Simulation summary

Pb2Hg2SeTe3 in P-4m2
functional: hybrid DFT (HSE06)
ΔEf: -0.2 eV per atom

LaCu2BiO2Te2 in Cm
functional: SevenNet-0 (machine-learned potential)
ΔEf: -1.3 eV per atom

Co2Cu5Al in R-3m
functional: DFT (PBEsol)
ΔEf: 0.1 eV per atom

LaGe4C4 in P-6m2
functional: N12
ΔEf: 0.7 eV per atom